Computed values

r2SCAN+U gives Mg14CoCrO16 (Pmmm) a spin polarisation of current of 59 %. r2SCAN+rVV10 gives AmTl$_5$S$_4$ (C2/m) a spin polarisation of current of 100 %. r2SCAN+rVV10 gives WNb$_3$Te$_7$Se (R3m) a spin polarisation of current of -20 %. r2SCAN meta-GGA gives Na3Pd5F12 (C2/m) a spin polarisation of current of -100 %. r2SCAN+rVV10 gives MnIn2AlSe6 (C2/c) a spin polarisation of current of 100 %. r2SCAN+U gives Ni$_3$TlK$_2$F$_{12}$ (R$\bar{3}$m) a spin polarisation of current of 100 %. r2SCAN meta-GGA gives Rb2Cd3ScF12 (R-3m) a spin polarisation of current of -45 %. r2SCAN meta-GGA predicts that La2Rh2AsPO2 (P4mm) has a spin polarisation of current of 17 %.